Crystal  Symmetry  Case  Functional  Result
alpha-PbO2-type GeO2(001) surface  -  d_slab = 4.8 Å  RPBE  ionization energy 8.2 eV
SnSTe  P3m1  2D sheet, number of layers: 2  r2SCAN+rVV10  work function 5.7 eV